Relaxed structures from a DFT study of Ga on Si's site next to a vacancy of C in SiC (P63mc)

They can include metastable forms and reference structures, such as a clean host or a free molecule. Learned potentials proposed many of the starting structures, and made any amorphous part.

A periodic cell (C199GaSi199, charge -1), relaxed in r2SCAN:
399
Lattice="15.3893 0 0 -7.6947 13.3275 0 0 0 20.1545" pbc="T T T"
Si 7.69 2.662 0
Si 10.767 2.664 0.002
Si 13.845 2.66 0.001
Si 9.219 5.334 0.005
Si 12.303 5.33 0
Si 7.671 7.994 0.025
Si 10.757 7.998 0.002
Si 3.084 10.638 0.01
Si 6.132 10.631 0.036
Si -3.079 10.659 -0.001
Si 0 10.657 -0.002
Si 9.23 10.657 0.006
Si -4.618 13.321 0
Si -1.538 13.323 -0.001
Si 1.541 13.319 0.004
Si 4.614 13.318 0.007
Si 7.686 13.311 0.006
Si 4.424 7.851 0.058
C 0.009 0.01 1.894
C 3.087 0.006 1.889
C 6.166 0 1.888
C 12.319 0.001 1.896
C -1.54 2.667 1.89
C 1.537 2.663 1.885
C 4.616 2.655 1.882
C 7.694 2.675 1.889
C 10.772 2.671 1.89
C -0.001 5.33 1.881
C 3.075 5.29 1.858
C 6.112 5.323 1.853
C 9.225 5.346 1.892
C 12.308 5.334 1.889
C -4.601 8.004 1.891
C -1.531 7.997 1.885
C 1.531 8.011 1.857
C 7.777 8.072 1.868
C 3.129 10.61 1.901
C -6.126 10.69 1.894
C -3.062 10.666 1.888
C 0.017 10.662 1.887
C 6.193 10.693 1.915
C 1.553 13.319 1.892
Si 3.155 7.132 2.272
Si 0.003 1.783 2.519
Si 3.083 1.78 2.515
Si 6.158 1.781 2.514
Si 9.234 1.781 2.519
Si 12.31 1.78 2.522
Si -1.54 4.446 2.516
Si 1.541 4.445 2.51
Si 4.622 4.441 2.499
Si 7.664 4.48 2.512
Si 10.762 4.452 2.519
Si -3.071 7.113 2.518
Si 0.014 7.107 2.511
Si 9.231 7.131 2.522
Si -4.603 9.782 2.52
Si -1.524 9.775 2.516
Si 1.565 9.769 2.514
Si 7.733 9.798 2.524
Si -3.068 12.443 2.517
Si 0.01 12.438 2.517
Si 3.102 12.415 2.525
Si -6.142 12.453 2.522
Si 6.169 12.45 2.533
Ga 6.103 7.263 2.571
Si 4.727 9.723 2.624
C 3.134 7.143 4.309
C 0.008 1.791 4.416
C 3.085 1.786 4.413
C 6.161 1.783 4.412
C 9.236 1.786 4.415
C 12.315 1.786 4.418
C 4.629 4.45 4.401
C -1.534 4.451 4.413
C 1.55 4.457 4.404
C 7.692 4.459 4.413
C 10.773 4.451 4.416
C -3.068 7.115 4.415
C 0.017 7.115 4.404
C 9.241 7.121 4.422
C -4.606 9.782 4.418
C -1.527 9.779 4.413
C 1.556 9.786 4.409
C 7.707 9.789 4.428
C -3.07 12.445 4.415
C 0.007 12.444 4.414
C 3.085 12.448 4.42
C -6.146 12.45 4.42
C 6.169 12.459 4.428
C 4.638 9.821 4.499
C 6.167 7.131 4.552
Si 0.011 0.014 5.043
Si 3.086 0.01 5.037
Si 6.163 0.008 5.035
Si 9.239 0.008 5.036
Si 12.319 0.008 5.042
Si -1.534 2.674 5.036
Si 1.549 2.681 5.032
Si 4.624 2.68 5.03
Si 7.695 2.681 5.032
Si 10.774 2.675 5.037
Si -3.074 5.338 5.035
Si 0.011 5.34 5.029
Si 9.231 5.344 5.035
Si 3.102 5.365 4.986
Si 6.157 5.354 5.049
Si -4.611 8.004 5.038
Si -1.524 8.001 5.031
Si 1.58 8.001 4.99
Si -6.146 10.671 5.043
Si -3.068 10.668 5.036
Si 0.014 10.666 5.033
Si 4.635 8.018 5.057
Si 7.701 8.01 5.065
Si 3.09 10.68 5.057
Si 6.177 10.687 5.068
C 0.009 0.01 6.934
C 3.086 0.008 6.928
C 6.162 0.006 6.926
C 9.238 0.007 6.928
C 12.317 0.007 6.933
C -1.534 2.672 6.927
C 1.546 2.676 6.923
C 4.623 2.673 6.924
C 7.698 2.673 6.926
C 10.776 2.672 6.928
C -3.074 5.337 6.926
C 0.006 5.338 6.921
C 6.159 5.33 6.945
C 9.236 5.339 6.929
C 3.087 5.35 6.899
C -4.608 8.004 6.931
C -1.53 8.001 6.922
C 1.556 8.001 6.902
C -6.144 10.672 6.936
C -3.069 10.668 6.928
C 0.008 10.668 6.925
C 3.077 10.674 6.945
C 4.612 8.011 6.953
C 7.712 8.013 6.956
C 6.173 10.676 6.954
Si 3.085 3.571 7.541
Si 1.55 6.229 7.54
Si 0.014 8.887 7.542
Si 1.547 0.899 7.557
Si 4.623 0.897 7.554
Si 7.7 0.897 7.555
Si 10.776 0.895 7.559
Si 13.856 0.895 7.56
Si 0.006 3.562 7.552
Si 6.16 3.561 7.561
Si 9.236 3.562 7.556
Si 12.315 3.56 7.556
Si -1.533 6.225 7.552
Si 4.621 6.23 7.558
Si 7.697 6.228 7.563
Si 10.776 6.226 7.557
Si -3.069 8.89 7.556
Si 3.08 8.893 7.565
Si 6.162 8.893 7.569
Si 9.244 8.895 7.571
Si -4.608 11.558 7.559
Si -1.532 11.556 7.555
Si 1.542 11.559 7.563
Si 4.623 11.557 7.566
Si 7.708 11.56 7.571
C 0.002 3.558 9.45
C 3.081 3.561 9.444
C -1.537 6.223 9.449
C 1.542 6.224 9.444
C 0.005 8.887 9.445
C 1.543 0.894 9.454
C 4.62 0.893 9.452
C 7.697 0.893 9.453
C 10.775 0.892 9.456
C 13.854 0.892 9.457
C 6.159 3.555 9.458
C 9.236 3.558 9.455
C 12.313 3.557 9.453
C 4.618 6.223 9.457
C 7.698 6.224 9.46
C 10.775 6.224 9.455
C -3.073 8.888 9.453
C 3.076 8.891 9.461
C 6.158 8.89 9.465
C 9.241 8.892 9.466
C -4.612 11.555 9.457
C -1.535 11.554 9.452
C 1.539 11.557 9.458
C 4.62 11.555 9.462
C 7.702 11.557 9.465
Si 0.004 0.005 10.081
Si 3.082 0.004 10.076
Si 6.158 0.003 10.074
Si 9.235 0.004 10.078
Si 12.314 0.003 10.08
Si -1.537 2.669 10.075
Si 1.543 2.671 10.071
Si 4.618 2.67 10.073
Si 7.697 2.668 10.077
Si 10.774 2.669 10.077
Si -3.076 5.335 10.074
Si 0.003 5.335 10.069
Si 3.08 5.336 10.072
Si 6.157 5.334 10.077
Si 9.235 5.335 10.078
Si -4.613 8 10.08
Si -1.535 7.999 10.071
Si 1.541 7.999 10.074
Si 4.617 8 10.078
Si 7.698 8.001 10.082
Si -6.15 10.667 10.085
Si -3.074 10.665 10.076
Si 0.003 10.664 10.074
Si 3.079 10.666 10.08
Si 6.16 10.666 10.083
C -0.001 0 11.971
C 3.077 0 11.966
C 6.156 0 11.964
C 9.233 0.001 11.967
C 12.312 0 11.97
C -1.54 2.666 11.966
C 1.538 2.665 11.962
C 4.615 2.665 11.963
C 7.695 2.665 11.966
C 10.773 2.666 11.967
C -3.079 5.331 11.965
C -0.002 5.331 11.96
C 3.075 5.33 11.962
C 6.155 5.331 11.967
C 9.234 5.333 11.968
C -4.617 7.997 11.971
C -1.54 7.997 11.962
C 1.536 7.995 11.964
C 4.615 7.997 11.968
C 7.694 7.998 11.972
C -6.156 10.663 11.974
C -3.078 10.662 11.967
C -0.001 10.661 11.964
C 3.078 10.663 11.97
C 6.156 10.662 11.973
Si -0.002 1.776 12.597
Si 3.076 1.777 12.594
Si 6.155 1.777 12.594
Si 9.233 1.777 12.598
Si 12.311 1.777 12.599
Si -1.54 4.442 12.594
Si 1.536 4.441 12.591
Si 4.615 4.442 12.593
Si 7.695 4.442 12.596
Si 10.771 4.443 12.598
Si -3.079 7.108 12.596
Si -0.003 7.107 12.593
Si 3.076 7.107 12.594
Si 6.154 7.108 12.599
Si 9.231 7.109 12.603
Si -4.617 9.773 12.601
Si -1.539 9.773 12.595
Si 1.538 9.772 12.595
Si 4.616 9.773 12.6
Si 7.693 9.773 12.605
Si -6.156 12.439 12.6
Si -3.078 12.439 12.596
Si 0 12.438 12.595
Si 3.077 12.44 12.598
Si 6.155 12.437 12.604
C -0.006 1.77 14.492
C 3.073 1.773 14.489
C 6.154 1.774 14.489
C 9.232 1.773 14.492
C 12.308 1.772 14.494
C -1.545 4.438 14.49
C 1.53 4.435 14.484
C 4.613 4.438 14.486
C 7.694 4.438 14.488
C 10.768 4.44 14.493
C -3.084 7.105 14.491
C -0.008 7.103 14.486
C 3.071 7.102 14.488
C 6.151 7.104 14.493
C 9.225 7.107 14.501
C -4.62 9.771 14.495
C -1.542 9.771 14.491
C 1.535 9.77 14.49
C 4.613 9.768 14.495
C 7.689 9.77 14.501
C -6.159 12.436 14.495
C -3.08 12.437 14.491
C -0.002 12.436 14.491
C 3.075 12.437 14.492
C 6.151 12.43 14.502
Si 1.532 2.659 15.112
Si 4.613 2.661 15.111
Si 7.693 2.662 15.115
Si 10.769 2.662 15.118
Si 13.846 2.661 15.116
Si -0.007 5.326 15.112
Si 3.069 5.323 15.106
Si 6.155 5.325 15.11
Si 9.228 5.328 15.119
Si 12.306 5.328 15.116
Si -1.546 7.992 15.113
Si 1.531 7.99 15.109
Si 4.61 7.99 15.117
Si 7.682 7.995 15.132
Si 10.766 7.994 15.119
Si 6.149 10.649 15.133
Si -3.081 10.659 15.116
Si -0.002 10.659 15.115
Si 3.075 10.66 15.115
Si 9.229 10.659 15.121
Si -4.62 13.324 15.116
Si -1.541 13.325 15.115
Si 1.537 13.324 15.118
Si 4.613 13.322 15.121
Si 7.689 13.32 15.121
C 1.528 2.652 16.998
C 4.612 2.656 16.996
C 7.693 2.658 17.001
C 10.767 2.66 17.006
C 13.843 2.658 17.005
C -0.01 5.323 16.999
C 3.062 5.314 16.986
C 6.155 5.32 16.99
C 9.226 5.327 17.007
C 12.303 5.326 17.004
C -1.55 7.991 16.999
C 1.524 7.987 16.993
C 4.598 7.979 17.001
C 7.672 7.994 17.027
C 10.762 7.993 17.004
C 6.143 10.639 17.029
C -3.082 10.658 17.004
C -0.003 10.659 17.002
C 3.074 10.658 16.998
C 9.226 10.658 17.007
C -4.621 13.321 17.003
C -1.541 13.323 17.003
C 1.536 13.321 17.007
C 4.612 13.319 17.01
C 7.686 13.314 17.01
Si 1.531 0.876 17.636
Si 4.613 0.882 17.633
Si 7.693 0.883 17.637
Si 10.769 0.883 17.64
Si 13.845 0.88 17.64
Si -0.007 3.546 17.633
Si 3.069 3.537 17.624
Si 6.151 3.545 17.63
Si 12.306 3.549 17.637
Si 9.228 3.551 17.638
Si -1.547 6.214 17.633
Si 1.53 6.21 17.626
Si 4.606 6.192 17.611
Si 7.684 6.214 17.644
Si 10.763 6.216 17.638
Si -3.088 8.881 17.635
Si -0.013 8.88 17.627
Si 3.061 8.878 17.621
Si 9.221 8.881 17.642
Si -4.623 11.545 17.637
Si -1.542 11.546 17.635
Si 1.539 11.542 17.64
Si 4.61 11.54 17.647
Si 7.683 11.534 17.649
Si 6.114 8.857 17.687
C 1.529 0.87 19.53
C 4.616 0.878 19.526
C 7.697 0.882 19.532
C 10.772 0.884 19.535
C 13.846 0.88 19.534
C -0.007 3.545 19.527
C 3.063 3.517 19.512
C 6.153 3.537 19.518
C 9.229 3.553 19.533
C 12.307 3.551 19.531
C 4.595 6.142 19.472
C -1.547 6.215 19.527
C 1.53 6.209 19.519
C 7.68 6.215 19.535
C 10.763 6.218 19.532
C -3.091 8.882 19.529
C -0.027 8.883 19.516
C 3.025 8.886 19.494
C 9.216 8.885 19.525
C -4.62 11.546 19.53
C -1.539 11.547 19.529
C 1.544 11.541 19.538
C 4.611 11.54 19.542
C 7.677 11.526 19.543
C 6.063 8.826 19.624
Si 4.615 2.654 20.148
Si -0.006 5.325 20.148
Si 3.066 5.288 20.129
Si 1.508 7.998 20.131
Si 1.53 2.648 20.151
Si 6.138 5.318 20.151
Si -1.552 7.994 20.15
